First-principles data

1. amorphous InGaZnO4, O atom (bonded to 3 In and 1 Zn; 2.75 Å from the defect) at an O vacancy holding two H (charge 0; as two H on metals; the missing O was bonded to 3 In and 1 Ga; nearest metals Ga at 1.7 Å, In at 2.1 Å, In at 2.3 Å, In at 2.6 Å and Zn at 3.4 Å): LAK on r2SCAN geometries (remark: such values missed their lab check; a learned potential made the glass) electric quadrupole coupling constant C_Q of the O-17 nucleus 3.31 MHz